compound & theory & remark & maximum possible log10 k∞ at 200 °C, k∞ in s⁻¹ & maximum possible log10 k∞ at 300 °C, k∞ in s⁻¹ & maximum possible log10 k∞ at 400 °C, k∞ in s⁻¹ \\
\hline
the gas-phase reaction W(NtBu)2Br2 → W(NtBu)2Br + Br & a collision-limit estimate on ωB97M-V//PBE0-D3(BJ) & not checked against measurements & -22.0 & -15.0 & -10.1 \\